First-principles data

- reactant complex of the gas-phase protolysis MoO2F2 + HN(CH3)2 → MoO2(N(CH3)2)F + HF, S = 0: ωB97X-D3(BJ) Mo-F distance (bond that the reaction breaks) 1.90 Å, Mo-F Mayer bond order (bond that the reaction breaks) 0.72, H-N distance (bond that the reaction breaks) 1.02 Å, H-N Mayer bond order (bond that the reaction breaks) 0.95, Mo-N distance (bond that the reaction forms) 2.27 Å, Mo-N Mayer bond order (bond that the reaction forms) 0.47